Computed values

AlNi₂Pd [P4/mmm, tetragonal], -0.5% uniaxial strain along [001]
functional: r2SCAN
cell volume per atom: 12.2 A^3/atom

Ta10AgAu [C2/m]
functional: PBEsol
cell volume per atom: 17.4 A^3/atom